Calculated properties

Calculations on a sheet of Bi3SbSe2Te4 with RPBE (remark: doubtful) yield an electron affinity (EA) of 4.56 eV.
Calculations on a sheet of WS2 (+0.8% biaxial strain in its plane) with HSE06@PBE yield an electron affinity (EA) of 3.75 eV.
Calculations on a sheet of Zn2PI with PW91+SOC (remark: doubtful) yield an electron affinity (EA) of 3.27 eV.
With LDA, we obtain for a sheet of GeSb2SeTe3 (remark: doubtful) an electron affinity (EA) of 4.98 eV.
With PBEsol, we obtain for a sheet of InGa5Te6 (ε_biax = -1.2% in plane) an electron affinity (EA) of 3.54 eV.
Calculations on a sheet of WTeO with HSE06 yield an electron affinity (EA) of 3.15 eV.
With HSE06, we obtain for a sheet of ordered WS1.5Se0.5 (ε_biax = +0.75% in plane) (remark: doubtful) an electron affinity (EA) of 3.41 eV.
With LDA, we obtain for a sheet of Bi5SbSeTe8 (+1.5% uniaxial strain along a shortest lattice vector) an electron affinity (EA) of 4.82 eV.
Calculations on a sheet of W3S5Te (+0.75% biaxial strain in its plane) with PBEsol (remark: doubtful) yield an electron affinity (EA) of 3.46 eV.
With HSE03, we obtain for a sheet of InSbSTe2 (at the lattice parameters of BiSbSTe2) (remark: doubtful) an electron affinity (EA) of 5.11 eV.
With PBE, we obtain for a sheet of ordered Zr0.75Ti0.25S2 an electron affinity (EA) of 5.59 eV.
With HSEsol, we obtain for a sheet of GeS an electron affinity (EA) of 3.22 eV.
Calculations on a sheet of Ge4NH4Br with HSE06@PBE (remark: doubtful) yield an electron affinity (EA) of 3.01 eV.
With LAK, we obtain for a sheet of MoSSe (ε_biax = +3% in plane) (remark: doubtful) an electron affinity (EA) of 4.42 eV.
With HSE06@PBE, we obtain for a sheet of ordered W0.75Mo0.25S2 an electron affinity (EA) of 3.53 eV.
Calculations on a sheet of Hf3S4Se2 (-0.5% uniaxial strain in its plane, at right angles to a shortest lattice vector) with PBE yield an electron affinity (EA) of 5.03 eV.
With PBE, we obtain for a sheet of ScSbSeTe2 (remark: doubtful) an electron affinity (EA) of 4.07 eV.
With LDA, we obtain for a sheet of ordered SnS0.5Se1.5 (remark: doubtful) an electron affinity (EA) of 5.50 eV.
Calculations on a sheet of GeSb2Te4 with optB88-vdW (remark: doubtful) yield an electron affinity (EA) of 5.13 eV.
Calculations on a sheet of ordered W0.5Mo0.5S2 with PBEsol yield an electron affinity (EA) of 4.01 eV.
Calculations on a sheet of MoO3 (ε_biax = +1.2% in plane) with revTPSS yield an electron affinity (EA) of 6.41 eV.
With LDA, we obtain for a sheet of MoTe2 (ε_biax = -0.5% in plane) an electron affinity (EA) of 3.90 eV.
With PBEsol, we obtain for a sheet of AlPS4 (at the lattice parameters of CrPS4) an electron affinity (EA) of 4.14 eV.
With PBE, we obtain for a sheet of SnZrF6 an electron affinity (EA) of 2.05 eV.